Computed values

r²SCAN+U with the gap of HSE06, with independent particles run on monoclinic Cu3Co2RhO6 [C2/m], gap: HSE06, wavelength: 235, period: 100, width: 30, height: 150 finished: thin-film refractive index (n) at λ = 235 nm = 3.23, film extinction coefficient at 235 nm = 1.51